copper cobalt germanium sulfide [I-42m], point defect Cd_Cu, sublattice concentration 1/8 / WC (remark: not the ground state) / theoretical energy separation between the highest filled and lowest empty states 0.000 eV
In4HgTe3 (010) [P2/c], 8.7 Å thick film / r²SCAN+D3(BJ)-ATM / density of electronic states g(E) within roughly 0.2 eV on either side of the Fermi level 0.333 states/eV per atom
La2AuZnSi2 [P-6m2], point defect Y_La, sublattice concentration 1/8 / HSE06 / energy of substitution 0.17 eV
Rh2CoAl, (11-20) film, about 8 Å thick, with Ga for the outermost Al / PBEsol / density of electronic states g(E) within roughly 0.2 eV on either side of the Fermi level 1.236 states/eV per atom / spin polarisation in the vicinity of the Fermi level -14.20 % / max. atomic spin moment ms 1.506 Bohr magnetons
AuAsTe, (010) film, about 8 Å thick (on the ordered crystal's own axes), with P for the outermost As / PBEsol / average nearest-neighbor distance 2.490 Å / thickness between the outermost atoms 7.098 Å / first-neighbor distance from a substitutional site to the film's host atoms 2.341 Å
VW3Ir4 [Imm2] / HSE06 / volume 14.6 Å3/atom
1T-platinum diselenide [P-3m1], point defect Y_Pt, sublattice concentration 1/9 / LDA (remark: doubtful: it includes the strain energy of another functional's geometry) / energy of substitution -1.75 eV
Pd7AlGe2 (100) [I4/mmm], 8.0 Å thick film / optPBE-vdW (remark: doubtful: it includes the strain energy of another functional's geometry) / surface energy σ 1.31 J/m2